Task: estimate the HSE06 result for the Ir3Cu2(10-11) surface in R-3m (6.9 Å thin film).
Answer: electron work function 4.93 eV

Task: estimate the rVV10 result for a 2D sheet of ordered PtS0.5Se1.5 in Cm (layer count 2) (remark: doubtful).
Answer: ionization energy 5.52 eV

Task: estimate the PBEsol result for the wurtsalt ZnZrN2(11-20) surface in P3m1 (8.2 Å thin film).
Answer: computed Eg^dir 2.189 eV

Task: estimate the PBEsol result for the ordered InAs0.5Sb0.5(110) surface in Pmc2_1 (15.4 Å thin film).
Answer: electron affinity 4.28 eV